Simulation summary

According to DD-RSH-CAM, the Cl_As defect in cubic aluminium arsenide has a r_min(Cl–Al), charge state q = +2 of 2.58 angstrom, a distance of the Cl atom from the lattice site, charge +2 of 0.12 angstrom, a r_min(Cl–Al), charge state q = 0 of 2.33 angstrom and a distance of the Cl atom from the lattice site, charge 0 of 0.97 angstrom.
According to HSE, Cl on O's site in rhombohedral LaAlO3 (R-3c) has a r_min(Cl–Al), charge state q = +1 of 2.22 angstrom and a distance of the Cl atom from the lattice site, charge +1 of 0.12 angstrom.
At the DD-RSH-CAM level, the Cl_As defect in ordered In0.75Al0.25As (P-43m) (chemically ordered alloy) shows a r_min(Cl–Al), charge state q = +2 of 2.39 angstrom, a distance of the Cl atom from the lattice site, charge +2 of 0.19 angstrom, a r_min(Cl–Al), charge state q = 0 of 2.23 angstrom and a distance of the Cl atom from the lattice site, charge 0 of 1.06 angstrom.
According to HSE, the Cl_O defect in YAG (yttrium aluminium garnet) (Ia-3d) has a r_min(Cl–Al), charge state q = +1 of 2.18 angstrom, a distance of the Cl atom from the lattice site, charge +1 of 0.25 angstrom, a r_min(Cl–Al), charge state q = 0 of 2.16 angstrom, a distance of the Cl atom from the lattice site, charge 0 of 0.21 angstrom, a r_min(Cl–Al), charge state q = -1 of 2.32 angstrom and a distance of the Cl atom from the lattice site, charge -1 of 0.31 angstrom.